Simulation summary

Q: What does RPBE give for a near-interface Ga dangling bond backed by three N, SiO2 on GaN(1-100) (0.7 Å into the GaN from interface 2, total charge 0, reaction: Ga• + HF → Ga-F + H) (remark: one path at one site in one model; an end point may not be fully relaxed; not checked against measurements)?
A: The energy of the initial state relative to the neutral dangling bond alone and HF in the gas is 0.39 eV, the energy of the final state relative to the neutral dangling bond alone and HF in the gas is 1.58 eV and the reaction energy from separated reactants to separated products is 1.29 eV.